First-principles data

PbCdSe2 (lead cadmium selenide) [R3m]
functional: DFT (r2SCAN)
remark: doubtful: it includes the strain energy of another functional's geometry
formation energy from the elements: -0.59 eV per atom

Zn3InGaO6 (zinc indium gallium oxide) [R3m]
functional: DFT-PBEsol
calculated minimum vertical band gap: 1.002 eV

rocksalt AlN
functional: DFT-PBE
Voigt–Reuss–Hill shear modulus: 213.6 GPa
polycrystalline Young's modulus (Hill): 499.1 GPa
elastic stiffness c11: 419.8 GPa
elastic stiffness c12: 166.2 GPa
elastic stiffness c44: 303.0 GPa
measured: AlN (P63mc): shear modulus = 127 GPa (typical polycrystalline ceramic, density 3.23 g/cm3); AlN (phase not stated): Young's modulus = 310 GPa (ceramic, liquid-phase sintered)

Zn3STe2 [I-4m2]
functional: DFT-PBE
calculated VBM–CBM gap: 0.96 eV

CSi3 [P3m1], +1% uniaxial strain along [0001]
functional: Tersoff (force field)
strain energy per atom: 1.261 meV per atom
uniaxial stress σ (positive in tension): 2.793 GPa

Sr2PbMgNb2O9 [P-3m1], at 5 GPa
functional: DFT-PBE
unit-cell edge length a: 5.658 Å
cell parameter along the c axis: 6.930 Å
crystal density: 6.366 g/cm³
mean nearest-neighbor separation: 2.131 Å
shortest Mg–neighbor distance in the first coordination shell: 2.031 Å
maximum first-shell Mg–neighbour separation r_max: 2.031 Å

Li-Al compound Li3Al [I4/mmm]
functional: SevenNet-l3i5 (machine-learned potential)
formation energy from the elements: -0.09 eV per atom

wurtzite CdSe [P63mc], +1.5% biaxial strain in the (0001) plane
functional: DFT-PBE
remark: without LO-TO splitting
highest Γ-point phonon frequency: 171 cm^-1

Ta-Mo compound Ta3Mo5 [Pmmm]
functional: PET-MAD-S 1.6 (machine-learned potential)
bulk modulus K: 176 GPa

Ru-Rh-Co-Al compound RuRh2CoAl4 [P4mm]
functional: DFT (r2SCAN)
density of electronic states g(E) within roughly 0.2 eV on either side of the Fermi level: 0.265 states/eV per atom

AgAlSSe [R3m], +1.5% biaxial strain in the (0001) plane
functional: DFT-PBE
strain energy per atom: 2.850 meV per atom
half-trace of the in-plane stress tensor (compression negative): 1.324 GPa

cubic LaAlO3 [Pm-3m], +1.6% biaxial strain in the (001) plane
functional: PBEsol+D3(BJ)
calculated minimum vertical band gap: 3.323 eV
measured: unstrained LaAlO3 (perovskite, R-3c): band gap = 5.6 eV

hexagonal perovskite RbNiCl3
functional: DFT-PBE
highest spin moment of any atom: 1.457 μB
measured: ordered moment = 1.5 μB (hexagonal, for Ni, 4.2 K)

Nb4CN3 [Cmmm]
functional: DFT-PBEsol
formation energy from the elements: -1.08 eV per atom

KH2N [P42/ncm]
functional: PBE+D3(BJ)
crystal density: 1.833 g/cm³
mean nearest-neighbor separation: 1.481 Å
unit-cell edge length a: 4.956 Å
cell parameter along the c axis: 8.134 Å
mean distance d_avg of the 8 nearest atoms from the K site: 2.829 Å
measured: KH2N (P21/m): density = 1.64 g/cm³ (298 K)

Ta2O5 (tantalum oxide) [Cmmm]
functional: LAK
calculated VBM–CBM gap: 2.90 eV
measured: Ta2O5 (phase not stated): band gap = 3.9 eV